GGA-PBEsol gives a single Mn adatom on Ru(0001), with a full layer of H in fcc hollows (unreacted with the surface) (remark: the same calculation in r2SCAN+rVV10 missed its lab check; rests on an intact structure that is metastable against reacting with the surface) a single-atom adsorption strength relative to the gas-phase atom (higher = more strongly bound) of 3.02 eV.

RPBE ΔSCF on r2SCAN+rVV10 geometries gives an O atom (in CO2; bonded to C, and to 3 Ti of the surface) of reacted CO2 (turned into CHNO2 (with NH from the slab, on Ti)) on fully NH-covered TiN(111), with NH on the N sites that continue the bulk lattice (surface coverage 1.08 nm⁻²) (remark: not checked against measurements; an idealized termination; other products may be lower) an O 1s binding energy shift relative to O bonded to C in gas-phase CO2 (work function of the adsorbate-free surface added) of -7.41 eV.

r2SCAN on r2SCAN+rVV10 geometries gives the reaction B-O + HBr → B-Br + H-O of one molecule with one B-O bond in borophosphosilicate glass with three B and two P to 14 Si (modelled as Si28B6P4O75) (at one 1.35 Å bond picked for a low product, with the attacked B bonded to 3 O, and the leaving O to 1 B and 1 Si at an angle of 134° to the bond) (remark: the same calculation in r2SCAN+rVV10 missed its lab check on reaction energies; the glass is a bond-switching model; the attacked bond doesn't fully break) an energy of the product minus that of the free molecule plus the empty glass of 0.03 eV.

PBEsol + non-self-consistent spin-orbit coupling on rescaled r2SCAN geometries gives a freestanding (110) thin film (t = 5.08 nm) of IrAl (space group Pm-3m) (number of atomic layers N = 24) a g(EF), electronic density of states per atom at the Fermi level of 0.209 states/(eV atom).